{"compound": "Sn2PbSiO8", "space_group": "Imm2", "system": "on the lattice of Sn2GeSiO8", "method": "PBE0", "computed smallest direct gap [eV]": 4.047}
{"compound": "Hf2MoCu", "space_group": "P4/mmm", "method": "PBEsol", "electrical resistivity at 300 K [μΩ-cm]": 24.0}
{"compound": "HfTeS4", "space_group": "C2/m", "method": "rev-vdW-DF2", "V/N [Å³/atom]": 23.4}
{"compound": "MgCu2In2S5", "space_group": "Cm", "system": "(010)-plane biaxial strain: +3%", "method": "r²SCAN+D4", "E_strain [meV atom⁻¹]": 14.35, "⟨σ_∥⟩ (tension positive) [GPa]": 3.543}